r2SCAN meta-GGA predicts that CaSiTeO6 (space group P-31c) has a pressure derivative of the band gap of 42.2 meV/GPa, a calculated dE_g/d ln V of -4.92 eV, a calculated volume deformation potential of the minimum direct band gap of -5.19 eV and a bulk modulus (K) of 117 GPa.